Calculated properties

DFT (PBEsol) predicts that ordered Rb<sub>0.5</sub>K<sub>0.5</sub>AuSe<sub>0.25</sub>S<sub>0.75</sub> [Imm2] has a bulk modulus B<sub>0</sub> of 15 GPa.
PET-OMAD-S (machine-learned potential) predicts that Au<sub>8</sub>WTa [Cmmm] has a bulk modulus B<sub>0</sub> of 183 GPa.
PET-OMat-S (machine-learned potential) predicts that VSi<sub>4</sub>C<sub>5</sub> [P3m1] has a bulk modulus B<sub>0</sub> of 203 GPa.
SevenNet-0 (machine-learned potential) predicts that Pd<sub>2</sub>PtTi [Cmcm] has a bulk modulus B<sub>0</sub> of 178 GPa.